Computed values

Compound & Space group & System & Functional & Net spin on all the Mg atoms [electrons] & Net spin on all the O atoms [electrons] & Net spin on all the Pt atoms [electrons] \\
\hline
cubic magnesium oxide & Fm-3m, cubic & Pt atom occupying a Mg lattice site, charge +1, spin 1/2, about D4h symmetry & r2SCAN on HSE06 geometries & 0.01 & 0.39 & 0.60 \\